{"compound": "5-layer stack of BN in Ab Ca Bc Ca Ab stacking", "system": "site letters run upward through the stack, cations lowercase and anions uppercase", "method": "r2SCAN+rVV10", "remark": "not checked against measurements", "VBM energy at 0.98 of the way from Γ to K, with the vacuum level above the slab set to zero [eV]": -5.899, "fraction of the VBM probability density in layer 1 from the bottom [%]": 0.00, "fraction of the VBM probability density in layer 2 from the bottom [%]": 3, "fraction of the VBM probability density in layer 3 from the bottom [%]": 94, "fraction of the VBM probability density in layer 4 from the bottom [%]": 3, "fraction of the VBM probability density in layer 5 from the bottom [%]": 0.00}